Computed values

TiCa4N4 (P-1, no. 2) / DFT (r2SCAN) / mass density: 3.11 g/cm3 / decomposition energy ΔE_d (compound minus competing phases): -51 meV per atom / cohesive energy: 4.93 eV/atom
BaTa2O6 (Pbam) / DFT (r2SCAN) / mass density: 7.92 g/cm3 / cohesive energy: 7.17 eV/atom; vs experiment: BaTa2O6 (hexagonal, P6/mmm): density 7.65 g/cm³ (experimental density)
ZrIrAs (Pnma), no spin / DFT-PBE / mass density: 11.77 g/cm3 / cohesive energy: 6.39 eV/atom / density of states at the Fermi energy: 0.16 per eV per atom
C2N4S2 (C2/m) / r2SCAN+D4 / mass density: 1.89 g/cm3 / decomposition energy ΔE_d (compound minus competing phases): 384 meV per atom
Li3Al2H8(BH4) (P21/c) / DFT (r2SCAN) / mass density: 0.90 g/cm3 / decomposition energy ΔE_d (compound minus competing phases): 45 meV per atom / cohesive energy: 2.79 eV/atom
Ni2LaSi2N (I4/mmm, no. 139) / DFT (r2SCAN) / mass density: 6.28 g/cm3 / cohesive energy: 5.53 eV/atom / density of states at the Fermi energy: 0.49 per eV per atom
Sn2Ti9B2S6 (P-6m2, no. 187) / DFT-PBE / mass density: 5.19 g/cm3 / decomposition energy ΔE_d (compound minus competing phases): 23 meV per atom / cohesive energy: 5.62 eV/atom / density of states at the Fermi energy: 0.32 per eV per atom
Li2CO3 (C2/m, no. 12) / r2SCAN+rVV10 / mass density: 2.07 g/cm3 / decomposition energy ΔE_d (compound minus competing phases): 46 meV per atom / cohesive energy: 5.25 eV/atom; vs experiment: Li2CO3 (C2/c): density 2.111 g/cm³ (298 K)
tetragonal zircon BiVO4 (I41/amd) / r2SCAN+rVV10 / mass density: 6.33 g/cm3 / decomposition energy ΔE_d (compound minus competing phases): 18 meV per atom / cohesive energy: 5.30 eV/atom; vs experiment: density 6.25 g/cm³ (dreyerite, X-ray)
NbCoGa8 (Pm-3m) / DFT (r2SCAN) / mass density: 6.32 g/cm3 / decomposition energy ΔE_d (compound minus competing phases): 71 meV per atom / cohesive energy: 3.53 eV/atom / density of states at the Fermi energy: 0.21 per eV per atom
Eu4CaO5 (I4/m, no. 87) / DFT (r2SCAN) / mass density: 7.71 g/cm3 / decomposition energy ΔE_d (compound minus competing phases): 24 meV per atom / cohesive energy: 5.55 eV/atom / density of states at the Fermi energy: 0.40 per eV per atom
Sr2Sb2O2S3 (P-1, no. 2) / DFT (r2SCAN) / mass density: 4.47 g/cm3 / decomposition energy ΔE_d (compound minus competing phases): 8 meV per atom / cohesive energy: 4.29 eV/atom
SI5PO (P1, no. 1) / r2SCAN+D4 / mass density: 3.94 g/cm3 / decomposition energy ΔE_d (compound minus competing phases): 160 meV per atom
In2AuCuTe4 (P-42m, no. 111) / r2SCAN+rVV10 / mass density: 6.58 g/cm3 / decomposition energy ΔE_d (compound minus competing phases): 11 meV per atom / cohesive energy: 3.21 eV/atom
AuHgI3 (I4122, no. 98) / DFT-PBE / mass density: 1.66 g/cm3 / decomposition energy ΔE_d (compound minus competing phases): 23 meV per atom / cohesive energy: 1.63 eV/atom
MgNa2GeS4 (Pc, no. 7) / r2SCAN+rVV10 / mass density: 2.60 g/cm3 / cohesive energy: 3.70 eV/atom
TaCoBa2Se6 (Pnnm, no. 58) / r2SCAN+rVV10 / mass density: 6.59 g/cm3 / decomposition energy ΔE_d (compound minus competing phases): 10 meV per atom / cohesive energy: 4.76 eV/atom
GaBa2SbO6 (Fm-3m, no. 225) / DFT (r2SCAN) / mass density: 7.13 g/cm3 / decomposition energy ΔE_d (compound minus competing phases): -16 meV per atom / cohesive energy: 5.07 eV/atom
Na5SiAs3 (C2/m), no spin / DFT-PBE / mass density: 2.67 g/cm3 / cohesive energy: 2.49 eV/atom
Cs3HgI5 (I4/mcm) / DFT-PBE / mass density: 4.32 g/cm3 / decomposition energy ΔE_d (compound minus competing phases): 13 meV per atom / cohesive energy: 2.15 eV/atom
RuMnO4 (Cmmm, no. 65) / DFT (r2SCAN) / mass density: 6.14 g/cm3 / decomposition energy ΔE_d (compound minus competing phases): 10 meV per atom / cohesive energy: 5.07 eV/atom / density of states at the Fermi energy: 0.28 per eV per atom
Th3SiN (Pnma, no. 62) / DFT (r2SCAN) / mass density: 10.39 g/cm3 / decomposition energy ΔE_d (compound minus competing phases): 98 meV per atom / cohesive energy: 6.39 eV/atom / density of states at the Fermi energy: 0.87 per eV per atom
SnCsCl5 (P-1, no. 2) / r2SCAN+rVV10 / mass density: 3.53 g/cm3 / decomposition energy ΔE_d (compound minus competing phases): 0 meV per atom / cohesive energy: 3.18 eV/atom
tetragonal W2YbNaO8 (I-4, no. 82) / DFT (r2SCAN) / mass density: 7.77 g/cm3 / decomposition energy ΔE_d (compound minus competing phases): -23 meV per atom / cohesive energy: 6.11 eV/atom
defect chalcopyrite Ga2MgSe4 / r2SCAN+rVV10 / mass density: 4.54 g/cm3 / decomposition energy ΔE_d (compound minus competing phases): -8 meV per atom / cohesive energy: 3.59 eV/atom
AuLa2Ge3 (P6/mmm, no. 191), non-spin-polarized / DFT-PBE / mass density: 7.97 g/cm3 / cohesive energy: 4.57 eV/atom / density of states at the Fermi energy: 0.45 per eV per atom
Bi4PdRh (I422, no. 97) / DFT (r2SCAN) / mass density: 12.11 g/cm3 / decomposition energy ΔE_d (compound minus competing phases): 139 meV per atom / cohesive energy: 3.19 eV/atom / density of states at the Fermi energy: 0.50 per eV per atom
Mn3Sr2As2O2 (I4/mmm, no. 139) / DFT (r2SCAN) / mass density: 5.45 g/cm3 / decomposition energy ΔE_d (compound minus competing phases): -49 meV per atom / cohesive energy: 4.41 eV/atom / density of states at the Fermi energy: 0.27 per eV per atom
GaBaSiH (P3m1, no. 156) / DFT-PBE / mass density: 4.68 g/cm3 / decomposition energy ΔE_d (compound minus competing phases): -7 meV per atom / cohesive energy: 3.27 eV/atom
NaKO (C2/m, no. 12) / DFT (r2SCAN) / mass density: 2.45 g/cm3 / decomposition energy ΔE_d (compound minus competing phases): 58 meV per atom / cohesive energy: 2.79 eV/atom
RbFe2TaS4 (Cm) / r2SCAN+rVV10 / mass density: 3.81 g/cm3 / decomposition energy ΔE_d (compound minus competing phases): 121 meV per atom / cohesive energy: 4.82 eV/atom
Lu2Ni14As3 (R-3m) / DFT (r2SCAN) / mass density: 9.86 g/cm3 / decomposition energy ΔE_d (compound minus competing phases): 72 meV per atom / cohesive energy: 4.67 eV/atom / density of states at the Fermi energy: 0.55 per eV per atom